DFT results

r²SCAN gives Ca2IrCu3Sn4 (P-4m2) an energy of formation of -0.33 eV per atom.
r2SCAN+rVV10 predicts that rhombohedral LiTl₂AsI₆ (#146) has an energy of formation of -0.59 eV per atom.
r²SCAN gives EuLuSi4N7 (P63mc) an energy of formation of -1.48 eV per atom.
r²SCAN gives orthorhombic FrUSbO₆ (#74) an energy of formation of -2.48 eV per atom.
r2SCAN+rVV10 predicts that KYSnSe4 (P21) has an energy of formation of -1.31 eV per atom.
r²SCAN predicts that monoclinic CuInSn (#12) has an energy of formation of 0.05 eV per atom.
r²SCAN gives monoclinic KFeP₂S₇ (#5) an energy of formation of -0.56 eV per atom.
r2SCAN+U gives K2MnFeCl6 (I4/m) an energy of formation of -1.76 eV per atom.
r²SCAN predicts that tetragonal BiAlCrO₆ (#102) has an energy of formation of -1.95 eV per atom.
r²SCAN gives tetragonal Ba₃CaF₈ (#139) an energy of formation of -4.16 eV per atom.
r2SCAN+U predicts that tetragonal AlVAsO₆ (#102) has an energy of formation of -2.35 eV per atom.
r2SCAN+U gives triclinic NiW₃(PO₄)₆ (#1) an energy of formation of -2.27 eV per atom.
r²SCAN predicts that rhombohedral Ni₂RhIrAl₄ (#166) has an energy of formation of -0.84 eV per atom.
r²SCAN predicts that orthorhombic NbV₆Mo (#38) has an energy of formation of -0.01 eV per atom.
r²SCAN predicts that orthorhombic V₆IrAl (#38) has an energy of formation of -0.34 eV per atom.
r²SCAN predicts that orthorhombic Co₂Ni (#71) has an energy of formation of 0.02 eV per atom.